DFT results

Task: estimate the r²SCAN result for orthorhombic Sr2Pb2SiGe (space group Pmn2_1).
Answer: enthalpy of formation -0.3 eV atom⁻¹

Task: estimate the GGA-PBEsol result for monoclinic BaCuBSe3 (space group C2/m).
Answer: enthalpy of formation -0.7 eV atom⁻¹

Task: estimate the r²SCAN result for orthorhombic KSr2BiO5 (space group Immm).
Answer: enthalpy of formation -2.1 eV atom⁻¹

Task: estimate the rVV10 result for monoclinic Ta2Mo3S10 (space group Cm).
Answer: enthalpy of formation -1.0 eV atom⁻¹